Q: What does r2SCAN on HSE06 geometries give for a vacancy of Ga in wurtzite GaN (space group P63mc) (charge -1, spin 1, about Cs symmetry, nucleus: Ga with 4 N at 1.92 to 1.95 Å, 1.93 Å from the atom with the most spin, mean of 2 alike) (remark: the isotropic part lacks core polarization; in a test radical the isotropic part was over 25% off the all-electron value)?
A: The A_iso(⁶⁹Ga) is -49.7 MHz and the Ga-69 dipolar hyperfine constant A_dip (A∥ = A_iso + 2A_dip) is 1.54 MHz.

Q: What does r2SCAN on HSE06 geometries give for a F dopant on an O site adjacent to the Ga vacancy in β-Ga2O3 (charge 0, spin 1, on the Ga site with 4 O at a mean 1.84 Å and the O site with 3 Ga at a mean 1.91 Å, about C1 symmetry, nucleus: Ga with 6 O at 1.89 to 2.03 Å, part of the defect, 3.69 Å from the atom with the most spin) (remark: the isotropic part lacks core polarization; in a test radical the isotropic part was over 25% off the all-electron value)?
A: The A_iso(⁶⁹Ga) is -38.7 MHz and the Ga-69 dipolar hyperfine constant A_dip (A∥ = A_iso + 2A_dip) is -0.86 MHz.

Task: estimate the DD-PBE0 on HSE06 geometries result for a Fe dopant on a Ga site in indium gallium zinc oxide (InGaZnO4) (space group P2/m) (Ga and Zn ordered in rows, charge +1, spin 2, about Cs symmetry, nucleus: Ga with 4 O at 1.87 to 1.91 Å, 3.1 Å from the atom with the most spin) (remark: the isotropic part lacks core polarization).
Answer: A_iso(⁶⁹Ga) 7.79 MHz and Ga-69 dipolar hyperfine constant A_dip (A∥ = A_iso + 2A_dip) 0.96 MHz